Calculated properties

Compound	System	Functional	Shortest distance from the molecule's C to the surface's Ru [Å]	Elongation of the molecule's most stretched C-H bond on adsorption [%]	Net Bader charge of the adsorbed molecule [e]
O-precovered Ru(0001) (θ = 0.25 ML, hcp hollows, 2×2 structure)	bis(cyclopentadienyl)ruthenium adsorbed, 1.01 nm² cell	r²SCAN+rVV10	2.37	5	0.10